First-principles data

MoCpN(CO) adsorbed on Mo(110) was studied in rev-vdW-DF2, where its net charge of the adsorbed species by Bader analysis equals -1.84 e, its work function shift on adsorption at 1 adsorbate per 1.12 nm² equals -0.62 eV and its highest harmonic wavenumber of the adsorbate equals 3157 cm-1. A surface W atom (bonded to H and 10 W; level with the adsorbate-free surface's top heavy atom; one of 2 alike) beside reacted PhSH (split into C6H5S (on W) and H (on W)) on bare W(110) slab (θ = 0.88 nm⁻²) was studied in r2SCAN+rVV10 (remark: other products may be lower), where its bond length d(W-H) equals 1.91 Å, its minimum bond distance r_min(W–W) equals 2.66 Å and its upper end of the W–W bond-length range equals 3.19 Å. Within HSE06 on r2SCAN geometries, an O atom (bonded to 2 Ga and 2 Zn; 2.77 Å from the defect) at an O vacancy holding one H (charge -1; as H on metal; the missing O was bonded to 2 Ga and 2 Zn; nearest metals Ga at 1.3 Å, Zn at 1.8 Å, Zn at 2.1 Å, Zn at 3.2 Å and Zn at 3.4 Å) in amorphous gallium-zinc oxide (1:1 Ga:Zn) (remark: such values missed their lab check; a learned potential made the glass; metals trap two of the electrons, and in HSE06 such forms are almost never as stable as charge +1) is found to have an electric quadrupole coupling constant C_Q of the O-17 nucleus of -3.25 MHz. the reaction RuO(hfac)* → Ru(hfac)* + O* on Ru(0001) (hfac: hexafluoroacetylacetonate) was studied in harmonic transition-state theory on RPBE//rev-vdW-DF2, where its base-10 logarithm of the forward reaction rate constant in s⁻¹ at 200 °C equals 7.4, its base-10 logarithm of the forward reaction rate constant in s⁻¹ at 300 °C equals 8.3, its base-10 logarithm of the forward reaction rate constant in s⁻¹ at 400 °C equals 9.0 and its log10 kb (s⁻¹ per site, unit coverages) at 300 °C equals 6.7. the equilibrium in water between reactants [TaF(OH)5]⁻ + HF and products [TaF2(OH)4]⁻ + H2O was studied in PBE0-D3(BJ)/SMD//B3LYP-D4 with no outer waters (remark: not checked against measurements, and ωB97M-V/SMD's mean absolute error on binding constants is 8.1 log units), where its log_10 K (25 °C) equals 10.3. Within LAK, NiAs-type IrSn in P63/mmc, hexagonal (remark: not checked against measurements) is found to have a ballistic conductance per unit area across the (0001) plane of 0.611 ×10¹⁵ S/m², a ballistic conductance per unit area across the (10-10) plane of 0.726 ×10¹⁵ S/m², a ballistic conductance per unit area across the (11-20) plane of 0.714 ×10¹⁵ S/m², a ballistic conductance per unit area across the (10-11) plane of 0.685 ×10¹⁵ S/m² and an average Sharvin conductance per unit area over all plane orientations of 0.673 ×10¹⁵ S/m². A Ga atom (bonded to 4 O; 2.73 Å from the defect) at interstitial H (charge +1; as a hydroxyl; nearest metals In at 2.5 Å, In at 2.7 Å, Ga at 2.7 Å, Ga at 2.9 Å and In at 3.1 Å) in glassy InGaZnO4 was studied in r2SCAN (remark: not checked against measurements; a learned potential made the glass; without the cell's charged background, about 0.2 eV higher per unit of positive charge; with the core hole its sign may differ), where its Ga 1s BE shift (initial state only) vs. mean Ga BE of the defect-free film equals -0.05 eV and its Ga 1s binding energy shift without final-state effects, relative to the same atom in the absence of the defect equals -0.16 eV. The etch step (*O)2(*SiH)SiH + F2(g) → (*O)2SiHF + *SiHF (F2 breaking the Si-Si dimer bond; O inserted in two of its back bonds) on silicon (100)-(2×1) with a single hydrogen on each dimer atom (1.18 nm² supercell) was studied in ωB97M-V//r2SCAN+rVV10 (remark: not checked against measurements), where its energy change from the separated reactants to the product equals -8.83 eV and its energy change of reaction from isolated reactants to product, best site found equals -8.90 eV. An O atom (bonded to 1 In and 3 Zn; 3.06 Å from the defect) at interstitial H (charge +1; as a hydroxyl; nearest metals Zn at 2.5 Å, Zn at 2.6 Å, Zn at 2.6 Å, Zn at 2.7 Å and Zn at 2.7 Å) in amorphous indium-zinc oxide (1:1 In:Zn) was studied in r2SCAN (remark: such values missed their lab check; a learned potential made the glass; the structure isn't a minimum in HSE06; includes a lasting rearrangement of the glass), where its electric quadrupole coupling constant C_Q of the O-17 nucleus equals 1.83 MHz and its EFG tensor asymmetry equals 0.48. Within HSE06, wurtzite Al0.67Sc0.33N carrying Zn on the cation sublattice at 4.17% site occupancy and O on the anion sublattice at 4.17% site occupancy (zero external stress, random alloy modelled by one Al30Sc16Zn2N46O2 SQS) is found to have a static dielectric constant in the c-plane, strain-clamped of 9.25 and a static dielectric tensor component ε33 at fixed strain of 14.29. Within unimolecular rate theory on PBE0-D3(BJ), gaseous CH3CHCH2 (10 Pa partial pressure, N2 buffer gas at 100 Pa) (remark: the same calculation in ωB97M-V missed its lab check on main-group rates; faster routes may be missing) is found to have a log10 of the upper-bound overall first-order rate of one-step unimolecular decomposition in s⁻¹ at 100 °C of -32.4, a log10 of the upper-bound overall first-order rate of one-step unimolecular decomposition in s⁻¹ at 200 °C of -22.1, a log10 of the upper-bound overall first-order rate of one-step unimolecular decomposition in s⁻¹ at 300 °C of -15.4, a log10 of the upper-bound overall first-order rate of one-step unimolecular decomposition in s⁻¹ at 400 °C of -10.6 and a T at which k_uni,max = 0.01 s⁻¹ (upper bound, all one-step unimolecular decomposition channels) of 720 °C. SiC adsorbed on NiAl(110) exposing both Al and Ni atoms was studied in rev-vdW-DF2 (remark: this method missed its lab check), where its formation energy w.r.t. CH4(g) + SiH4(g) + H2(g) equals 2.09 eV. Within r2SCAN, O-deficient site (V_O) with added H close to the a-HfO2/a-SiO2 interface (1.2 Å deep in a-HfO2, measured from interface 1) (remark: one site in one model; a metastable level in HSE06; the glass itself may hold the carrier; includes a wider rearrangement of the stack; its rebonding leaves an atom further out short of a bond; its depth differs with its charge; the same calculation in HSE06 missed its lab check) is found to have a (0/-1) charge transition level above the VBM of amorphous HfO2 of 3.72 eV. Within RPBE//r2SCAN+rVV10, the etch step (*O)3Si(CH3) + HF(g) → (*O)3SiF + CH4(g) (HF replacing CH3) on a-SiO2 with Si-CH3 species at an areal density of 4.1 nm⁻² (Si site, reactant r(Si-O) = 1.61, 1.64, 1.66 Å and r(Si-C) = 1.84 Å, rupture of the 1.84 Å bond, A_cell = 1.45 nm²) (remark: r2SCAN+rVV10 missed its lab check on barriers; may include the release of crowding strain; one patch of a glass that a learned potential made; one site of one small amorphous model) is found to have a ΔE‡ relative to the adsorbed reactants of 2.08 eV, a barrier height relative to the separated reactants of 1.86 eV and a reverse activation energy relative to the adsorbed products of 3.46 eV. the isolated neutral Hg–Hg diatomic system (lowest-lying state found, classical elastic scattering, repulsive part of the interaction, vs. relative kinetic energy) was studied in scalar-relativistic r2SCAN (remark: not checked against measurements), where its σm at 100 eV equals 6.29 Å², its σm at 300 eV equals 4.14 Å², its σm at 1000 eV equals 2.42 Å² and its σm at 3000 eV equals 1.40 Å². Within ωB97M-V/SMD//B3LYP-D4, wet-chemical Si-H bond oxidation by aqueous H2O2 in a Si(SiH3)(OH)2-H cluster representing silicon (multistep oxidation in 1 M etchant with 3 extra explicit solvent waters) (remark: this method missed its lab check) is found to have a ΔG of the reactant complex vs. separated reactants (25 °C) of 21.4 kJ/mol, a Gibbs free energy change for forming the intermediate adduct from the separated reactants at 25 °C of 75.9 kJ/mol, a Gibbs free energy of TS2 (H–O formation, Si–H and O–O cleavage, H transfer) relative to the separated reactants at 25 °C of 122.9 kJ/mol and a G(product complex) − G(separated reactants) at 25 °C of -435.0 kJ/mol. Within rev-vdW-DF2, CH3CNCH3 adsorbed on Al-terminated θ-CuAl2(001) is found to have a net charge of the adsorbed species by Bader analysis of -1.77 e, a work function shift on adsorption at 1 adsorbate per 1.46 nm² of -0.17 eV and a highest harmonic wavenumber of the adsorbate of 2989 cm-1. Within LAK on r2SCAN geometries, an O atom (bonded to 3 In and 1 Zn; 3.06 Å from the defect) at an O vacancy (charge 0; the missing O was bonded to 3 In; nearest metals In at 2.0 Å, Zn at 2.2 Å, In at 2.4 Å, In at 2.5 Å and In at 2.9 Å) in amorphous oxide with a metal composition of In:Ga:Zn = 5:1:3 (remark: such values missed their lab check; a learned potential made the glass; the structure isn't a minimum in HSE06; it may ionize in a larger cell) is found to have an electric quadrupole coupling constant C_Q of the O-17 nucleus of 2.61 MHz. Within r2SCAN+rVV10, w-AlN with Be at 6.25% of the metal sites and charge-balancing vacancies at 2.08% of the N sites (unstressed single-domain crystal, disorder represented by a single Al45Be3N47 quasirandom cell) (remark: not checked against measurements) is found to have a stiffness tensor element c11 of 381 GPa, a stiffness tensor element c12 of 134 GPa, a stiffness tensor element c13 of 105 GPa, a stiffness tensor element c33 of 356 GPa and a stiffness tensor element c44 of 115 GPa. B on Sn's site in rutile SnO2 in P42/mnm was studied in r2SCAN with HSE06 band edges + a polaron self-interaction correction (remark: this method missed its lab check on levels), where its zero-phonon line energy E_ZPL for capture of an electron by the defect with charge 0 equals 1.27 eV, its Franck–Condon shift for electron capture at charge 0 equals 0.79 eV, its average phonon energy for electron capture in charge state 0 equals 64 meV, its lower bound on the HR factor for electron capture at charge 0 equals 12.4 and its classical activation energy for non-radiative electron capture by a centre of charge 0 equals 0.07 eV. Within ωB97X-D3(BJ), the encounter complex in the gas-phase silyl-transfer reaction between RhCl(CO)2 and SiHCl3 yielding Rh(SiCl3)(CO)2 and HCl (in the singlet electronic state) is found to have a Rh-Cl bond length (bond that breaks during the reaction) of 2.31 Å, a Rh-Cl Mayer bond order (bond broken by the reaction) of 0.69, a H-Si bond length (bond that breaks during the reaction) of 1.46 Å, a H-Si Mayer bond order (bond broken by the reaction) of 0.95, a rhodium–silicon distance for the bond that the reaction forms of 3.53 Å and a bond order (Mayer) of the Rh–Si bond formed on going from reactants to products of 0.00. F adsorbed on Rh(111) (fluorine coverage of 1.8 nm⁻², most stable position) was studied in rev-vdW-DF2 (remark: this method missed its lab check on pure metals), where its adsorption energy (F taken from gaseous HF minus ½ H2, negative if exothermic) equals 0.03 eV. Within PBE0-D3(BJ)//ωB97X-D3(BJ), gaseous Ru(NH2)2 (name: diamidoruthenium) (remark: not checked against measurements; a ground state's spin is unsure; a structure keeps a stray imaginary mode) is found to have an EA (adiabatic) of 1.01 eV. Within r2SCAN, Li interstitial at the (111) ISF in gallium antimonide (GaSb) in F-43m, cubic (charge state +1) is found to have a QTAIM charge of Li at the energetically most favorable site in the fault of 0.89 e, a distance between lithium and its closest atom at the energetically most favorable site in the fault of 2.813 Å, a net atomic charge of Li from Bader analysis, far from the fault of 0.88 e and a dNN(Li) far from the fault of 2.745 Å. Within DLPNO-CCSD(T)/CBS//B3LYP-D4 plus ωB97M-V/SMD solvation, the aqueous cleavage of the Si-Si bond of SiH2(SiH3)-SiH3 (a cluster model of silicon) by NH2O⁻ (3 further explicit waters, etchant at 1 mol/L, an alternative to the lowest path found, associative path) (remark: this method missed its lab check) is found to have a maximum Gibbs energy rise from the reactants or any minimum to a later transition state at 25 °C of 81.0 kJ/mol. The reaction Ru(EtCp)2 → C14H17Ru* + H* (by C-H scission; Ru(EtCp)2 = bis(ethylcyclopentadienyl)ruthenium) at a full inhibitor layer of pyridine (bound by pyridine → C5H4N* + ½ H2; 4.7 per nm²), less one molecule per cell, on Cu(111) (clean surface) (1.48 nm² periodic slab, gas held at 10 Pa) was studied in transition-state theory on optB88-vdW//r2SCAN+rVV10 (remark: not checked against measurements; an unconfirmed saddle; with estimated vibrations), where its Arrhenius activation energy referenced to the adsorbed state at 250 °C equals 2.03 eV, its log10[k(250 °C)/s⁻¹] for the adsorbed precursor state reacting equals -5.7, its log10 of the reverse rate constant in s⁻¹ at 250 °C equals 8.6 and its decadic logarithm of the reaction probability per incident molecule at 250 °C equals -14.2. wurtzite-type Ga0.75Sc0.25N with indium substituted on 2.08% of the cation sites (zero external stress, random alloy modelled by one Ga35Sc12InN48 SQS) was studied in r2SCAN+rVV10 (remark: not checked against measurements), where its static dielectric constant in the c-plane, strain-clamped equals 10.44 and its static dielectric tensor component ε33 at fixed strain equals 12.54. an adatom of S on free-standing monolayer GaS was studied in rev-vdW-DF2, where its stable charge state at midgap Fermi level equals 0.00 e. gas-phase SnH2Br fragmenting into SnHBr and atomic hydrogen was studied in PBE0-D3(BJ)//ωB97X-D3(BJ) (remark: not checked against measurements), where its energy required to break the bond at T = 0 K equals 1.58 eV. Hf5Al3 in P63/mcm, hexagonal was studied in optB88-vdW//rev-vdW-DF2 (remark: not checked against measurements; has imaginary modes), where its free energy of formation at 200 °C from harmonic phonons equals -0.280 eV/atom, its free energy of formation at 300 °C from harmonic phonons equals -0.279 eV/atom and its free energy of formation at 400 °C from harmonic phonons equals -0.278 eV/atom. Within r2SCAN molecular dynamics, one impact of a neutral 35 eV Ar atom on fluorinated monoclinic HfO2(-111) with 18.3 × 10¹⁴ F atoms/cm² (incident along the normal, aimed at a point 0.1 Å from the highest Hf atom, on a line that passes 0.54 Å from F 1.8 Å above the top and 0.10 Å from Hf at the top, slab at 0 K, depths below the host's highest atom, negative above it) (remark: one trajectory, not a mean) is found to have a distance from the projectile to the nearest atom at 36 fs of 2.07 Å, a distance from the projectile to the nearest atom at 49.5 fs of 2.08 Å, a distance from the projectile to the nearest atom at 78.9 fs of 2.51 Å, a distance from the projectile to the nearest atom at 106.6 fs of 2.73 Å, a distance from the projectile to the nearest atom at 146.3 fs of 3.34 Å and a distance from the projectile to the nearest atom at 172.2 fs of 3.60 Å. an isolated pair of neutral Ar and Kr atoms (lowest electronic state found, head-on collision, by centre-of-mass energy) was studied in scalar-relativistic ωB97M-V (remark: the same calculation in r2SCAN missed its lab check on noble gases' repulsion below 80 eV), where its turning-point distance for a collision energy of 1 eV equals 2.548 Å, its turning-point distance for a collision energy of 3 eV equals 2.229 Å, its turning-point distance for a collision energy of 10 eV equals 1.848 Å, its turning-point distance for a collision energy of 30 eV equals 1.470 Å, its turning-point distance for a collision energy of 100 eV equals 1.085 Å and its turning-point distance for a collision energy of 300 eV equals 0.796 Å.